Computed values

r2SCAN + Landauer transport predicts that the (314̄4) twin boundary in hexagonal close-packed rhenium (remark: this method missed its lab check) has a specific resistance of 1.30 fΩ m², a mean electron reflection probability of 61.3 % and a Landauer conductance per area of 0.4727 ×10¹⁵ S/m².
ωB97M-V/SMD//B3LYP-D4 with no outer waters predicts that the [Ga(C₂H₇NO)(H₂O)₄]³⁺ complex in water (octahedral, singlet, ligand bound by 1 alcohol OH and 1 amine N, protonated at coordinated alcohol O; ligand, in any protonation state: ethanolamine) has an intrinsic atomic orbital charge on Ga of 1.38 e, an intrinsic atomic orbital charge on the ethanolamine ligand of 0.60 e, a mean intrinsic atomic orbital charge per water ligand of 0.25 e and an intrinsic atomic orbital charge on the most positive H of 0.459 e.
r²SCAN predicts that a Ga atom (bonded to 4 O; 3.40 Å from the defect) at an O vacancy holding one H (charge -1; as H on metal; the missing O was bonded to 2 In and 2 Zn; nearest metals In at 1.7 Å, Zn at 1.8 Å, In at 2.1 Å, Zn at 2.3 Å and Ga at 3.4 Å) in low-density a-InGaZnO₄ (ρ = 5.24 g/cm³) (remark: such values missed their lab check; a learned potential made the glass; it may ionize in a larger cell; metals trap two of the electrons, and in HSE06 such forms are almost never as stable as charge +1) has a quadrupole coupling C_Q of ⁷¹Ga of 24.1 MHz and a field-gradient asymmetry η of 0.19.
PBEsol on HSE06 geometries predicts that a B-for-Si substitution next to a Ge-for-Si substitution in alpha-quartz silica [P3₂21, trigonal] (charge 0, spin 1/2, about C1 symmetry, nucleus: Si with 4 O at 1.61 Å, 4.26 Å from the atom with the most spin) has a net spin on the atom (in its Voronoi cell) of 0.000 electrons.
ωB97X-D3(BJ) predicts that the gas-phase oxidative addition Rh(acac)(cod) + HCl → RhH(acac)(cod)Cl (acac: acetylacetonate, cod: 1,5-cyclooctadiene) has an activation entropy at 298 K and 1 bar (from separated reactants, singlet path) of -144.6 J/(mol K) and a zero-point contribution to the activation enthalpy (from separated reactants, singlet path) of 3.1 kJ/mol.
optB88-vdW//rev-vdW-DF2 gives the reaction SiBrCl* → SiCl* + Br* on Si-terminated HfSi(210) (axes b < c < a) (remark: the same calculation in rev-vdW-DF2 missed its lab check) an activation barrier from the adsorbed reactant of 0.06 eV.
harmonic transition-state theory on optB88-vdW//rev-vdW-DF2 gives the reaction of adsorbed Mo(CH₂CHCH₂) with adsorbed O to give adsorbed Mo and adsorbed CH₂CH(CH₂)O on the (321) surface of molybdenum (remark: the same calculation in rev-vdW-DF2 missed its lab check on barriers; the saddle is only one stage's, and another may be higher; DFT didn't follow the whole path) a log10 of the forward rate constant in s⁻¹ (200 °C, per site at unit coverages) of -14.4, a log10 of the forward rate constant in s⁻¹ (300 °C, per site at unit coverages) of -9.6, a log10 of the forward rate constant in s⁻¹ (400 °C, per site at unit coverages) of -6.2 and a log10 of the backward rate constant in s⁻¹ (300 °C, per site at unit coverages) of 5.1.
DD-RSH-CAM predicts that W on Zr's site in HfZrO4 [P21] (an ordered alloy) (remark: the carriers may be the host's own; a charge may not be stable; a further charge may be stable) has a lowest stable charge of -4 e.